Crystal  Symmetry  Case  Theory  Remark  Calculated minimum direct band gap [eV]
(010) CuYO₃ surface  Pbcm, orthorhombic  film thickness 6.1 Å  hybrid DFT (HSE06)  -  2.584
B₂CS  I-42d, tetragonal  -  HSEsol  -  2.128
(100) Al₆AsSb₅ surface  C2, monoclinic  film thickness 12.9 Å  HSE12  -  1.505
(010) Na₃Sr₂CaSb₂Bi surface  Amm2, orthorhombic  film thickness 13.9 Å  hybrid DFT (HSE06)  -  0.802
(100) ZnHgTe₂ surface  Pmn2₁, orthorhombic  film thickness 6.6 Å  r²SCAN+rVV10  -  1.504
(100) Hg₃SSe₂ surface  Cmc2₁, orthorhombic  film thickness 12.8 Å  hybrid DFT (HSE06)  -  1.168
SnSSe  P6₃mc, hexagonal  freestanding sheet, 4 monolayers  rev-vdW-DF2  doubtful: the gap is so narrow that the bands may be crossed or inverted  0.521
Ba4AsP  P4/mmm  (101) surface, 8.8 Å film  DFT (PBEsol)  doubtful: the gap is so narrow that the bands may be crossed or inverted  0.251